AuIn2 (space group Fm-3m) by DFT (r2SCAN) → real permittivity ε′ at 633 nm -2.6, imaginary part of the dielectric function at 633 nm 34
InMg₂Ca (space group Pmmn, No. 59) by DFT (r2SCAN) → real permittivity ε′ at 633 nm -11, imaginary part of the dielectric function at 633 nm 25
Al₂Zn₂Cu₅ (space group C2/m, No. 12) by DFT (r2SCAN) → real permittivity ε′ at 633 nm -8.2, imaginary part of the dielectric function at 633 nm 18
Y3Rh2AuZn3 (space group P-62m) by DFT (r2SCAN) → real permittivity ε′ at 633 nm -3.1, imaginary part of the dielectric function at 633 nm 17
Zn₅Rh₅Y₂ (space group Pmmm, No. 47) by DFT (r2SCAN) → real permittivity ε′ at 633 nm -9.3, imaginary part of the dielectric function at 633 nm 19
Ir₄RuW₅ (space group P4/mmm, No. 123) by DFT (r2SCAN) → real permittivity ε′ at 633 nm 3.9, imaginary part of the dielectric function at 633 nm 28
Au₆Pt₆Sr (space group Immm, No. 71) by DFT (r2SCAN) → real permittivity ε′ at 633 nm -7.2, imaginary part of the dielectric function at 633 nm 17
ZnAuCaSr (space group Amm2, No. 38) by DFT (r2SCAN) → real permittivity ε′ at 633 nm -9.7, imaginary part of the dielectric function at 633 nm 7.3